First-principles data

NbNi₃Se₅ (space group Pnma, no. 62) | r2SCAN+rVV10 | ρ 7.00 g/cc | E_hull (compound itself excluded from the hull) 55 meV per atom | crystal binding energy relative to isolated atoms 4.42 eV per atom | electronic density of states at the Fermi level N(E_F) 0.47 per eV per atom
Hf3P4 (space group P4/nmm) | r2SCAN+rVV10 | ρ 8.84 g/cc | E_hull (compound itself excluded from the hull) 61 meV per atom | crystal binding energy relative to isolated atoms 6.11 eV per atom | electronic density of states at the Fermi level N(E_F) 0.24 per eV per atom
SrRu4Si2 (space group Cmmm) | r2SCAN | ρ 7.96 g/cc | crystal binding energy relative to isolated atoms 5.61 eV per atom | electronic density of states at the Fermi level N(E_F) 0.347 per eV per atom
rock-salt CaO (space group Fm3̄m, no. 225) | r2SCAN | ρ 3.38 g/cc | crystal binding energy relative to isolated atoms 5.68 eV per atom [experimental value: density 3.35 g/cm³ (halite, calculated from molar volume), cohesive energy 1062.5 kJ/mol, or 5.506 eV per atom (298 K, enthalpy of atomisation at 298.15 K)]
Ir₅Os₂Re₂Ru₃ (space group Pm, no. 6) | r2SCAN | ρ 19.92 g/cc | E_hull (compound itself excluded from the hull) 0 meV per atom | crystal binding energy relative to isolated atoms 7.30 eV per atom | electronic density of states at the Fermi level N(E_F) 0.66 per eV per atom
Ag₅Ge (space group P4/mmm, no. 123), spin-unpolarized | r2SCAN | ρ 9.67 g/cc | crystal binding energy relative to isolated atoms 2.94 eV per atom | electronic density of states at the Fermi level N(E_F) 0.272 per eV per atom
Ni3Pd5Te (space group Amm2) | r2SCAN | ρ 10.18 g/cc | E_hull (compound itself excluded from the hull) 84 meV per atom | crystal binding energy relative to isolated atoms 4.14 eV per atom | electronic density of states at the Fermi level N(E_F) 0.61 per eV per atom
Mo3O5 (space group P-1) | r2SCAN+U | ρ 6.40 g/cc | E_hull (compound itself excluded from the hull) 68 meV per atom
F₃La (space group Pmmn, no. 59) | r2SCAN | ρ 6.42 g/cc | E_hull (compound itself excluded from the hull) 95 meV per atom | crystal binding energy relative to isolated atoms 6.06 eV per atom [experimental value: F3La (P-3c1): density 5.936 g/cm³, cohesive energy 6.13 eV per atom (heats of formation)]
Mg₂O₇Sb₂ (space group Fd3̄m, no. 227), spin-unpolarized | r2SCAN | ρ 5.26 g/cc | crystal binding energy relative to isolated atoms 4.58 eV per atom
In2Al (space group P-3) | r2SCAN | ρ 6.19 g/cc | crystal binding energy relative to isolated atoms 2.76 eV per atom | electronic density of states at the Fermi level N(E_F) 0.43 per eV per atom
ordered ZnTe₀.₆Se₀.₄ (space group P2₁, no. 4) | r2SCAN+rVV10 | ρ 5.60 g/cc | E_hull (compound itself excluded from the hull) 18 meV per atom | crystal binding energy relative to isolated atoms 2.77 eV per atom
Al₃CoFe (space group P4/mmm, no. 123) | r2SCAN | ρ 4.70 g/cc | E_hull (compound itself excluded from the hull) 109 meV per atom | crystal binding energy relative to isolated atoms 4.29 eV per atom | electronic density of states at the Fermi level N(E_F) 0.35 per eV per atom
PdTe4 (space group P1) | r2SCAN+rVV10 | ρ 6.95 g/cc | E_hull (compound itself excluded from the hull) 50 meV per atom | crystal binding energy relative to isolated atoms 3.05 eV per atom | electronic density of states at the Fermi level N(E_F) 0.34 per eV per atom
NPm₃Tl (space group Pm3̄m, no. 221) | r2SCAN+rVV10 | ρ 8.93 g/cc | electronic density of states at the Fermi level N(E_F) 0.345 per eV per atom
InB (space group P-3m1) | r2SCAN | ρ 5.97 g/cc | crystal binding energy relative to isolated atoms 4.21 eV per atom | electronic density of states at the Fermi level N(E_F) 0.23 per eV per atom